{"formula": "GdRbTe4 (100) surface", "sg": "P4/nbm, No. 125", "case": "outermost layer 2 Te, subsurface RbGd", "xc": "r2SCAN+rVV10", "calculated surface bandgap Eg [eV]": 0.48}
{"formula": "wurtzite AlN", "case": "Al monovacancy next to S replacing N", "xc": "PBE0", "remark": "S_N–v_Al can rearrange into a lower defect; v_Al can rearrange into a lower defect", "binding energy Eb for (S_N–V_Al)[+1] from S_N[+1] + V_Al[0] (energy cost of separating the pair) [eV]": 2.18, "binding energy Eb for (S_N–V_Al)[0] from S_N[+1] + V_Al[−1] (energy cost of separating the pair) [eV]": 2.61, "binding energy Eb for (S_N–V_Al)[−1] from S_N[+1] + V_Al[−2] (energy cost of separating the pair) [eV]": 2.98, "binding energy Eb for (S_N–V_Al)[−2] from S_N[+1] + V_Al[−3] (energy cost of separating the pair) [eV]": 3.34}
{"formula": "Ag25Bi3O18", "sg": "P-3", "case": "F on O's site, site 6g at 0.16 0.46 0.06, in equilibrium with the phases into which the crystal would decompose", "xc": "r2SCAN with HSE06 band edges", "remark": "further charges may be stable", "defect formation energy of the +1 charge state for EF at the valence band edge [eV]": -0.28}
{"formula": "Al2Si2O7", "sg": "C2/m, No. 12", "case": "Al-on-Si antisite defect", "xc": "HSE06", "remark": "The perfect crystal gains by a distortion that a defect or a carrier set off in another calculation, so it is probably unstable at 0 K, and these numbers are for the undistorted form", "trap level Et − Ev (0/−1) [eV]": 1.69, "trap depth Ec − Et (0/−1) [eV]": 5.60}